Simulation summary

When B$_2$H$_6$* on bixbyite Y$_2$O$_3$(111) fluorinated with 3.1 bridging F per nm² (associative (non-dissociative) adsorption at 0.52 nm⁻²) is calculated with r2SCAN+rVV10 (remark: at best metastable, as a reacted form is lower in r2SCAN+rVV10), the length of the shortest adsorbate-to-surface H-Y bond is 2.65 Å and the largest B-H bond length change, adsorbed minus free molecule is 0.024 Å.